Simulation summary

rev-vdW-DF2 gives the band of the antisymmetric N-C stretch of CH3 bonded to N (3 modes per cell) at the reacting site after the step Ge-H* + Hf(NMe2)4 → Ge-Hf(NMe2)3* + HNMe2 on Ge(100)-(2×1)-H phase with all dimers doubly occupied as H–Ge–Ge–H (simulation cell of 1.3 nm²) (remark: the product may have lower forms) a d_avg of the bonds involved in the stretching mode of 1.453 Å.

rev-vdW-DF2//r2SCAN+rVV10 gives initially bare Rh(100), after adsorbing 3.5 N per nm² (1.15 nm² cell) (remark: r2SCAN+rVV10 missed its lab check on level shifts) a Φ of 5.53 eV and a modification-induced work function change, ΔΦ of 0.15 eV.

rev-vdW-DF2 gives the splitting of an adsorbed H2O2 molecule into 2 OH adspecies on W(110) (remark: this method missed its lab check; no saddle, as the path falls straight to the products; a reactant or product has no intact minimum) an E_max(proposed path) − E(gas-phase reactant) of -0.93 eV.

r2SCAN+rVV10 gives a 4-atom Au cluster on bare InP(110) (lowest heaped or upright form) a minimum intra-cluster Au-Au bond length of 2.58 Å, a minimum distance to surface P atoms of 2.26 Å, a q_B(cluster) of -0.67 e, a cluster net spin magnetic moment from Hirshfeld analysis of 0.0 Bohr magnetons and an E_adh, frozen free-cluster reference (positive = bound) of 5.46 eV.

rev-vdW-DF2 predicts that an antiparallel bilayer of GaSe-type AlSe in AbbA BaaB stacking (sites lettered from the bottom, anions in capitals) (remark: not checked against measurements) has a rigid-layer shear (C) mode frequency of 14.3 cm⁻¹ and a rigid-layer breathing mode frequency of 30.5 cm⁻¹.

r2SCAN with semicore states predicts that an In atom (bonded to 5 O at 2.05 to 2.41 Å) in amorphous indium gallium zinc oxide with an atomic ratio of In:Ga:Zn = 3:1:1 (quenched sample no. 8, free of defects) (remark: such values missed their lab check, which had only other elements; a learned potential made the glass) has an indium-115 quadrupolar coupling C_Q of 137 MHz.

HSE06 hybrid DFT gives a cobalt-for-titanium substitution (Co_Ti) in anatase TiO2 [No. 141] (spin state with total moment 1 μB for defect charge 0 and 2 μB for defect charge -1, metastable form of the defect at charge -1) (remark: the same atoms are lower as another defect; a lower electronic state was found; such values missed their lab check) a 0 K emission peak width (FWHM) for capture of a CBM electron by the 0 charge state of 0.58 eV.

harmonic transition-state theory on r2SCAN+rVV10//rev-vdW-DF2 gives the reaction MoO(acac)2(OH)* → MoO(acac)2* + OH* on Mo(111) (acac: acetylacetonate) (remark: the same calculation in rev-vdW-DF2 missed its lab check on barriers; close to its periodic image, so may depend on the cell's size) a base-10 logarithm of the forward reaction rate constant in s⁻¹ at 200 °C of 9.3, a base-10 logarithm of the forward reaction rate constant in s⁻¹ at 300 °C of 10.1, a base-10 logarithm of the forward reaction rate constant in s⁻¹ at 400 °C of 10.6 and a log₁₀(k_−1/s⁻¹), reverse step, per site with θ = 1 for each reacting adsorbate, T = 300 °C of 11.0.

DD-RSH-CAM gives Ir on B's site in cubic BAs [F-43m] a d_min(Ir–As), q = 0 of 2.26 Å, an off-centre displacement of the Ir atom at charge 0 of 0.29 Å, a d_min(Ir–As), q = -1 of 2.27 Å and an off-centre displacement of the Ir atom at charge -1 of 0.29 Å.

PBE0-D3(BJ) on r2SCAN+rVV10 geometries predicts that the reaction Zn-O + HBr → Zn-Br + H-O of one molecule with one Zn-O bond in non-crystalline InGaZnO4 (3 typical bonds, averaged) (remark: the same calculation in r2SCAN+rVV10 missed its lab check on reaction energies; a learned potential made the glass; the search is unsure in glasses with a metal; at some sites the attacked bond doesn't fully break; at some sites it includes a lasting rearrangement of the glass) has a reaction energy ΔE referenced to the isolated molecule and the bare glass, negative if favorable of 0.89 eV.

PBEsol on r2SCAN geometries predicts that a single interstitial Ir atom in a-GeS2 (E_F = E_g/2 above the VBM) (remark: not checked against measurements; a learned potential made the glass; no lower charge was tried; the guest binds to a flaw of the glass in some cells) has an energetically favoured charge state of -1 e.

binary-encounter-Bethe (BEB) theory on G0W0 levels//ωB97X-D3(BJ) gives gaseous Ni(O)H (name: hydridooxonickel) (remark: not checked against measurements; a ground state's spin is unsure) a 100 eV total electron ionisation (EI) cross-section of 5.42 Å², a 200 eV total electron ionisation (EI) cross-section of 4.99 Å², a 500 eV total electron ionisation (EI) cross-section of 3.44 Å² and a 1000 eV total electron ionisation (EI) cross-section of 2.25 Å².

harmonic transition-state theory on RPBE//rev-vdW-DF2 predicts that H loss from SiH3CH3* to give SiH2CH3* and H* on the Si-terminated (10-12) facet of TaSi2 already carrying 9.2 Cl adatoms per nm² (A = 1.53 nm²) (remark: the surface itself rearranges; the layer has a lower arrangement that the search missed; the layer rearranges into a higher form than its reference, and a lower one may exist; may include a further rebuilding of the surface; the layer is metastable; the reactant is unbound in this method, so this means little) has a base-10 logarithm of the forward reaction rate constant in s⁻¹ at 200 °C of -9.4, a base-10 logarithm of the forward reaction rate constant in s⁻¹ at 300 °C of -6.0 and a base-10 logarithm of the forward reaction rate constant in s⁻¹ at 400 °C of -3.6.

r2SCAN+rVV10//rev-vdW-DF2 predicts that the reaction Ti(cyclo[CCHCHCHCH])(Cp)* → Ti(Cp)* + cyclo[CCHCHCHCH]* on Si/Ti-terminated C54-TiSi2(131) (axes a < b < c) (remark: this method puts whole depositions too far uphill; an adsorbate's ring lies on the surface, and has nearly left its metal) has a Δ_rE for separately adsorbed species of -0.15 eV.

HISS predicts that an O vacancy with added H near the interface of monoclinic HfO2(001) on amorphous SiO2 (1.5 Å into the monoclinic HfO2 from interface 1) (remark: one site in one model; the passivant doesn't stay bonded at the defect; the defect moves or rebonds away from this site; its depth differs with its charge; the same calculation in HSE06 missed its lab check) has a +3/+1 transition energy with respect to the valence-band top of monoclinic HfO2 of 3.70 eV.

r2SCAN on r2SCAN+rVV10 geometries gives a surface Y atom (bonded to 5 O, and to O of the adsorbate; 1.0 Å below the adsorbate-free surface's top heavy atom; one of 3 alike) beside reacted HCOOH (split into CHO2 (on Y) and H (on O)) on clean Y2O3(111) (bixbyite, space group Ia-3) (surface concentration Γ = 0.52 nm⁻²) (remark: other products may be lower) a ground-state Bader charge of Y of 2.22 e, a final-state Bader charge of Y, including the core-hole charge of 2.54 e and a difference between the highest and lowest initial-state Y 3d5/2 shifts of like atoms of 0.20 eV.

HSE06 hybrid DFT gives V_O + H near the interface of a-Al2O3 on a-SiO2 (1.2 angstroms inside the Al2O3 (amorphous) from interface 2) (remark: one site in one model; a metastable level; the passivant doesn't stay bonded at the defect; includes a wider rearrangement of the stack; this method missed its lab check) a +2/+1 trap level above the valence band edge of amorphous Al2O3 of 1.55 eV.

LAK on r2SCAN geometries gives a Zn atom (bonded to 4 O; 3.34 Å from the defect) at an O vacancy with one H 3.6 Å away (charge -1; as H on metal; the missing O was bonded to 1 In, 2 Ga and 1 Zn; the metals nearest to the vacant site are Ga at 1.3 Å, In at 1.7 Å, Zn at 2.7 Å, Ga at 3.1 Å and Zn at 3.3 Å) in amorphous indium gallium zinc oxide with an atomic ratio of In:Ga:Zn = 2:1:3 (remark: such values missed their lab check; a learned potential made the glass; metals trap two of the electrons, and in HSE06 such forms are almost never as stable as charge +1) a QCC C_Q for Zn-67 of 16.3 MHz.

PBE0-D3(BJ)//ωB97X-D3(BJ) predicts that the bimolecular oxidative-addition reaction between Ni(PF3)3(g) and CH3CH2I(g) producing Ni(C2H5)I(PF3)3(g) (remark: the same calculation in ωB97M-V missed its lab check on activation energies; backside and radical paths weren't searched) has an activation enthalpy ΔH‡ at 298 K for the singlet pathway from isolated reactants of 47.3 kJ/mol.

optB88-vdW//rev-vdW-DF2 gives H2 adsorbed on (110)-oriented, Al/Ir-terminated IrAl after prior adsorption of 8.8 Cl atoms per nm² (A = 1.02 nm²) (remark: the same calculation in rev-vdW-DF2 missed its lab check on clean surfaces; it may split as it lands) a coverage-induced change in adsorption energy from the clean surface (positive if weaker) of -0.01 eV.

HSE06 on r2SCAN+rVV10 geometries predicts that a bilayer of GaSe-type In2SSe (S-In-In-Se from the bottom) in AbbA BccB stacking (sites lettered from the bottom, anions in capitals) (remark: not checked against measurements) has a highest valence-band energy minus the top-side vacuum energy, at 0.19 of the way from the Γ point to the K point of -6.221 eV, a layer-projected weight of the valence band maximum (VBM) on layer 1 from the bottom of 62 %, a layer-projected weight of the valence band maximum (VBM) on layer 2 from the bottom of 38 %, a CBM energy at the Γ point referenced to the top-surface vacuum level of -4.186 eV, a contribution of layer 1 from the bottom to the conduction band minimum of 33 % and a contribution of layer 2 from the bottom to the conduction band minimum of 67 %.

rev-vdW-DF2 gives Co_6/SiO2(101) (α-cristobalite, 2.4 OSiMe3 nm⁻², 2.4 OH nm⁻²) (most favorable adsorption geometry found, cluster unreacted with the surface) (remark: the same calculation in r2SCAN+rVV10 missed its lab check; may include a change of the surface itself; an atom lies within the surface; includes the cost of raising sunken adatoms to the surface; a lower flat form between the capping groups may have been missed; rests on an intact structure that is metastable against reacting with the surface; the flat form may be barely stable, or a saddle; the flat form isn't level) an energy released per atom when isolated adatoms aggregate into the cluster (positive if exothermic) of 2.35 eV and a detachment energy of one atom to an isolated adatom of 3.49 eV.

r2SCAN meta-GGA predicts that an oxygen-for-arsenic substitution (O_As) in AlAs (charge +1, C3v symmetry, local vibrational mode: the 2nd highest of 5) (remark: the structure may be metastable in r2SCAN; may lie within the host's longitudinal optical band) has a ν_harm of 411 cm⁻¹ and a harmonic mode frequency ω (64-site supercell, Brillouin zone sampled at one point) of 412 cm⁻¹.

r2SCAN meta-GGA predicts that an iridium interstitial (Ir_i) in α-Al2O3 [No. 167] (charge +3, atom: O with 3 Al at 1.85 to 2.10 Å and 1 Ir at 1.98 Å, 2.0 Å from the defect) (remark: metastable, as the same atoms form a lower defect) has a ground-state Bader charge of O of -1.41 e and a shift in the QTAIM atomic charge of O from its value in the defect-free crystal of 0.26 e.